Computed values

When a parallel bilayer of MoSi2N4 sliding from AbBcBbA BcCaCcB to AbBcBbA CaAbAaC stacking (+2% equibiaxial strain, bottom-up stacking notation, uppercase anions) is calculated with rev-vdW-DF2 (remark: not checked against measurements; this method probably binds layers somewhat too strongly), the layer-layer binding energy is 22.91 meV/Å², the sliding activation barrier Ea is 13.42 meV per unit cell and the interlayer sliding barrier per unit area is 1.766 meV/Å². When the reaction SiH3CH3(g) + H* → SiH2CH3* + H2(g) (exchange with a surface group; the two bonds swap partners) at a surface Si atom on hydrogen-terminated Si(111) surface (1.15 nm² slab cell) is calculated with r2SCAN+rVV10 (remark: not checked against measurements), the activation barrier from the adsorbed state is 2.38 eV, the apparent activation energy (TS relative to the separated reactants) is 2.22 eV, the reverse reaction barrier relative to the adsorbed product state is 2.45 eV and the ΔE‡_overall, largest rise from any state to a subsequent one, desorption step included is 2.38 eV.